Simulation summary

Compound & System & Method & Remark & Result \\
\hline
β-Si3N4(0001) terminated by 6.0 NH2 and 6.0 NH per nm², dosed with 2.7 HCl per nm² & one impact of a neutral 50 eV Ar atom, incident along the normal, on a line that passes 1.67 Å from Cl 1.9 Å above the top and 1.51 Å from H 0.5 Å above the top, slab at 0 K & r2SCAN molecular dynamics & one trajectory, not a mean & greatest recoil energy of any of the slab's N atoms 5.54 eV; greatest recoil energy of any of the slab's H atoms 2.90 eV; greatest recoil energy of any of the slab's Cl atoms 4.90 eV \\
Fe4 cluster adsorbed on clean RuO2(110) & most stable flat-lying geometry & PBEsol & the slab's magnetism may be an artefact & shortest Fe-Fe distance within the cluster 2.22 Å; shortest distance to a surface O atom 1.85 Å; net Bader charge on the cluster 2.50 e; net Hirshfeld spin moment on the cluster 11.8 μB; adhesion energy against the free cluster frozen in this shape (positive if bound) 10.60 eV \\
the reaction HfBr4* → HfBr3* + Br* on Si-terminated HfSi(210) (axes b < c < a) & - & r2SCAN+rVV10//rev-vdW-DF2 & this method puts whole depositions too far uphill & reaction energy (each species adsorbed separately) -0.04 eV \\
N on O's site near the interface of amorphous HfO2 on amorphous InGaZn4O7 & 1.9 Å into the amorphous InGaZn4O7 from interface 2, at a site bonded to 1 Ga + 1 In + 2 Zn & HSE06 & one site in one model & net spin moment (charge state -1) 0.00 μB; length of the N atom's shortest bond, to Ga (charge state -1) 1.877 Å; intrinsic atomic orbital (IAO) charge of the N atom (charge state -1) -1.27 e \\
the gas-phase oxidative addition Ir(hfac)(CO)2 + SiH2Cl2 → Ir(SiH2Cl)(hfac)Cl(CO)2 & hfac: hexafluoroacetylacetonate & PW6B95-D3(BJ)//ωB97X-D3(BJ) & the same calculation in ωB97M-V missed its lab check on activation energies & activation enthalpy at 298 K (from separated reactants, singlet path) 86.0 kJ/mol \\
transition state of the gas-phase reaction MoH2Cp2 + Si(OCH3)(OSiH3)3 → MoH(OSi(OSiH3)3)Cp2 + CH4 & singlet path, step 1 of 2; second reactant: a molecular model of a methoxy group; surface modeled: silica & ωB97X-D3(BJ) & - & Mo-H distance (bond that the reaction breaks) 1.78 Å; Mo-H Mayer bond order (bond that the reaction breaks) 0.53; C-O distance (bond that the reaction breaks) 2.00 Å; C-O Mayer bond order (bond that the reaction breaks) 0.36; Mo-O distance (bond that the reaction forms) 3.53 Å; Mo-O Mayer bond order (bond that the reaction forms) 0.09 \\
reaction H2O* + I* → HI* + OH* on Mo(321) precovered with 6.3 I per nm² & supercell area of 1.11 nm² & harmonic transition-state theory on optB88-vdW//rev-vdW-DF2 & the same calculation in rev-vdW-DF2 missed its lab check on clean surfaces' barriers; an adsorbed state may be short-lived & log10 of the backward rate constant in s⁻¹ (300 °C, per site at unit coverages) 5.1 \\
In-Zn-O in the amorphous phase (In:Zn at. ratio 1:3) & O atom (bonded to 1 In and 3 Zn; 3.25 Å from the defect) at an O vacancy (charge +2; the missing O was bonded to 1 In and 3 Zn; nearest metals Zn at 2.3 Å, Zn at 2.3 Å, Zn at 2.5 Å, In at 2.5 Å and Zn at 3.1 Å) & HSE06 on r2SCAN geometries & such values missed their lab check; a learned potential made the glass; includes a lasting rearrangement of the glass & quadrupole coupling C_Q of ¹⁷O 2.37 MHz \\